C2H12N12O4 in C2/c, No. 15, at 2 GPa; DFT-LDA; calculated E_gap 1.8 eV